Calculated properties

We ran GGA-PBEsol on a SiGe(010) slab (space group Ama2) (11.1-Å-thick slab passivated with hydrogen) and found that its surface energy referenced to the bulk and molecular H2 is 0.509 J/m².